{"formula": "ordered Si0.125Ge0.875", "sg": "Pmm2, no. 25", "case": "+2% biaxial strain in the (100) plane, other dimensions held", "xc": "DFT (PBEsol)", "calculated band gap Eg [eV]": 0.00}
{"formula": "1T-HfSe2", "case": "+4.5% shear strain between [11-20] and [0001]", "xc": "GW (G0W0 from PBE)", "calculated band gap Eg [eV]": 0.88, "experimental value": "unstrained HfSe2 (P-3m1): band gap = 1.13 eV"}
{"formula": "ordered Ge0.5Si0.5O2", "sg": "P21, no. 4", "case": "at 2 GPa", "xc": "HSE06@PBE", "calculated band gap Eg [eV]": 6.53}
{"formula": "Cd5ZnSe6", "sg": "C2/m, no. 12", "xc": "HSE06+D3(BJ)", "calculated band gap Eg [eV]": 0.73}